Computed values

We ran rev-vdW-DF2 on the reaction Pt(MeCp)(CH3)3* → Pt(MeCp)(CH3)2* + CH3* on Si-terminated PtSi(011) (axes b < a < c) precovered with 3.8 N(CH3)2 per nm² (1.58 nm² cell) and found that its Pt-C bond length in the transition state (breaking bond) is 2.40 Å, its magnitude of the TS imaginary frequency with the slab atoms held fixed is 470 cm-1, its Q$_{ads}$^TS (Bader, net) is -0.03 e and its ZPE correction to E$_{a}$,fwd is -0.05 eV.